First-principles data

[MS2] BiSbF6 in Amm2 (remark: doubtful: the cell and its end members may not have kept one structure): energy of mixing from BiF3 and SbF3 in the Cmcm structure = 10.89 meV/atom